Simulation summary

CsSbCl3 [Pm-3m] by r²SCAN+rVV10 -> degree of current spin polarization (negative when minority-spin dominated) 0.00 %, root-mean-square band velocity at E<sub>F</sub> 8.16 10⁵ m/s, ħω_p (minimum over directions) 4.41 eV, resistivity scaling figure of merit ρ<sub>0</sub> × λ 22.1 10⁻¹⁶ Ω m², ρ × λ (best axis) 22.1 10⁻¹⁶ Ω m², resistivity–mean free path product along the least favorable axis 22.1 10⁻¹⁶ Ω m²
Hf3Zr2C2 [Cm] by r2SCAN meta-GGA -> degree of current spin polarization (negative when minority-spin dominated) 0.00 %, ħω_p (minimum over directions) 0.82 eV, intraband plasma frequency maximised over crystal directions 2.08 eV, resistivity scaling figure of merit ρ<sub>0</sub> × λ 43.0 10⁻¹⁶ Ω m², ρ × λ (best axis) 31.6 10⁻¹⁶ Ω m², resistivity–mean free path product along the least favorable axis 122.4 10⁻¹⁶ Ω m²
hexagonal ScTe [P-6m2, no. 187] by r²SCAN+rVV10 -> degree of current spin polarization (negative when minority-spin dominated) -5 %, root-mean-square band velocity at E<sub>F</sub> 3.98 10⁵ m/s, ħω_p (minimum over directions) 2.21 eV, resistivity scaling figure of merit ρ<sub>0</sub> × λ 38.8 10⁻¹⁶ Ω m², ρ × λ (best axis) 34.1 10⁻¹⁶ Ω m², resistivity–mean free path product along the least favorable axis 41.6 10⁻¹⁶ Ω m²
AuZn2 [P-62m] by r2SCAN meta-GGA -> degree of current spin polarization (negative when minority-spin dominated) 0.00 %, ħω_p (minimum over directions) 6.04 eV, intraband plasma frequency maximised over crystal directions 7.36 eV, resistivity scaling figure of merit ρ<sub>0</sub> × λ 12.5 10⁻¹⁶ Ω m², ρ × λ (best axis) 11.9 10⁻¹⁶ Ω m², resistivity–mean free path product along the least favorable axis 13.8 10⁻¹⁶ Ω m²
Cu2In3Ge [P-4m2] by r2SCAN meta-GGA -> degree of current spin polarization (negative when minority-spin dominated) 0.00 %, ħω_p (minimum over directions) 6.41 eV, intraband plasma frequency maximised over crystal directions 7.05 eV, resistivity scaling figure of merit ρ<sub>0</sub> × λ 11.6 10⁻¹⁶ Ω m², ρ × λ (best axis) 11.1 10⁻¹⁶ Ω m², resistivity–mean free path product along the least favorable axis 12.7 10⁻¹⁶ Ω m²
trigonal CuZn<sub>3</sub>C<sub>2</sub> [P3m1, no. 156] by r2SCAN meta-GGA -> degree of current spin polarization (negative when minority-spin dominated) 0.00 %, ħω_p (minimum over directions) 0.72 eV, intraband plasma frequency maximised over crystal directions 7.51 eV, resistivity scaling figure of merit ρ<sub>0</sub> × λ 14.0 10⁻¹⁶ Ω m², ρ × λ (best axis) 9.4 10⁻¹⁶ Ω m², resistivity–mean free path product along the least favorable axis 899.0 10⁻¹⁶ Ω m²
ScTaB4 [P6/mmm] by r2SCAN meta-GGA -> degree of current spin polarization (negative when minority-spin dominated) 0.00 %, ħω_p (minimum over directions) 3.76 eV, intraband plasma frequency maximised over crystal directions 4.92 eV, resistivity scaling figure of merit ρ<sub>0</sub> × λ 19.0 10⁻¹⁶ Ω m², ρ × λ (best axis) 16.1 10⁻¹⁶ Ω m², resistivity–mean free path product along the least favorable axis 29.7 10⁻¹⁶ Ω m²
PaOs2 [Fd-3m] by r2SCAN meta-GGA -> degree of current spin polarization (negative when minority-spin dominated) 0.00 %, ħω_p (minimum over directions) 3.80 eV, intraband plasma frequency maximised over crystal directions 3.80 eV, resistivity scaling figure of merit ρ<sub>0</sub> × λ 8.5 10⁻¹⁶ Ω m², ρ × λ (best axis) 8.5 10⁻¹⁶ Ω m², resistivity–mean free path product along the least favorable axis 8.5 10⁻¹⁶ Ω m²